DFT results

[LAK on r2SCAN geometries] Al-substituted Si₃Ge (P-4m2, 4.17% of the Si sublattice, dopant concentration 1.5×10²¹ cm⁻³), ordered alloy, periodic array of neutral dopants, site beside 2 Si and 2 Ge, at the undoped r2SCAN lattice, site symmetry mm2, no spin-orbit coupling (remark: not checked against measurements; another form is close in energy, and other methods may prefer it): doped-to-undoped band velocity ratio at the Fermi surface, corrected for supercell band folding = 0.98, band-unfolding weight on the Fermi surface = 78 %, Al band character at EF = 6.0 %, wavefunction weight of the undoped band on the replaced atom at kF = 2.8 %
[r2SCAN meta-GGA] Ge (Fd-3m) with C on 0.463% of the Ge sites (2.0×10²⁰ cm⁻³), periodic array of neutral dopants, at the undoped r2SCAN lattice, no spin-orbit coupling, conduction band edge taken at L (remark: not checked against measurements): doped-to-undoped conduction band velocity ratio at the filling level for one electron per dopant, corrected for supercell band folding = 0.97, retained spectral weight (unfolded conduction band, at the level for 1 electron/dopant) = 90 %, C-projected weight of the conduction band at the EF expected for one electron per dopant = 1.6 %, wavefunction weight of the undoped conduction band on the replaced atom, at the nominal Fermi level for one electron per impurity atom = 0.5 %
[TASK on r2SCAN geometries] heavily germanium-doped 3C-SiC (F-43m) with 0.926% silicon-site substitution (4.5×10²⁰ cm⁻³), periodic dopants in charge state q = 0, undoped lattice parameters from r2SCAN, w/o SOC (remark: not checked against measurements): doped-to-undoped conduction band velocity ratio at the filling level for one electron per dopant, corrected for supercell band folding = 1, retained spectral weight (unfolded conduction band, at the level for 1 electron/dopant) = 100 %, Ge-projected weight of the conduction band at the EF expected for one electron per dopant = 0.7 %, wavefunction weight of the undoped conduction band on the replaced atom, at the nominal Fermi level for one electron per impurity atom = 0.6 %
[r2SCAN meta-GGA] Sn-doped GaAs (F-43m, 3.4×10²⁰ cm⁻³, 1.56% of Ga sites substituted), periodic dopants in charge state q = 0, undoped lattice parameters from r2SCAN, w/o SOC (remark: not checked against measurements): doped-to-undoped band velocity ratio at the Fermi surface, corrected for supercell band folding = 0.97, band-unfolding weight on the Fermi surface = 98 %, Sn band character at EF = 7.6 %, wavefunction weight of the undoped band on the replaced atom at kF = 0.9 %